First-principles data

According to HSEsol, Bi substituting for Te (Bi_Te) (site 3 of 4) in trigonal Nb2MoSe2Te4 (No. 156) (1 in every 16 substituted) (remark: doubtful: the cells may differ in a second way, such as a distortion that only some of them made, so their differences needn't come from the stated change) has a density of states within about 0.4 eV of the Fermi level of 0.456 states/eV per atom. At the r²SCAN level, Al substituting for Pb (6-fold site) in Pb3O4 (P42/mbc) (1 in 12) shows a lattice constant a of 8.748 Å, a lattice constant c of 6.476 Å, a mean distance from the doped site to its 6 nearest neighbours of 1.959 Å and a change in volume per atom of -5.685 %.